Q: What does SCAN0 give for SnHfS$_4$ (P3m1) (+4.5% uniaxial strain along [1-100])?
A: The calculated min. direct gap is 3.542 eV.

Q: What does DFT-LDA give for HgPb$_2$STe$_2$ (Imm2)?
A: The heat of formation is -0.28 eV per atom.

Task: estimate the GGA-PBEsol result for RaNa$_4$P$_2$ (R$\bar{3}$m) (-3% uniaxial strain along [1-100], other dimensions held).
Answer: energy relative to the unstrained structure 5.185 meV atom⁻¹ and σ (uniaxial, tension positive) -2.203 GPa

Q: What does r²SCAN give for BaCa2Mg6Sb6 (P-31m)?
A: The heat of formation is -0.89 eV per atom.

Task: estimate the GGA-PBEsol result for PtLaSb (P3m1).
Answer: ⟨ρλ⟩ (orientational average) 27.01 10⁻¹⁶ Ω m², in-plane ρ$_0$ × λ (⊥ c) 31.71 10⁻¹⁶ Ω m², ρλ product along [001] 20.83 10⁻¹⁶ Ω m², VRH Poisson's ratio 0.344, longitudinal wave velocity of the polycrystalline aggregate 3.710 km s⁻¹ and S-wave velocity of the polycrystalline material 1.809 km s⁻¹

Task: estimate the HSEsol+SOC result for AgCu$_3$K$_3$Cs (Pmm2).
Answer: volume 35.3 Å³/atom

Q: What does M11 give for BaZrP2O8 (C2/m) (on the lattice of BaGeP2O8)?
A: The calculated min. direct gap is 11.86 eV.

Task: estimate the DD-r²SCANH result for lithium zinc arsenide (Cmc2$_1$).
Answer: calculated electronic band gap 1.35 eV
In experiments on LiZnAs (F-43m), the band gap is 1.5 eV (direct).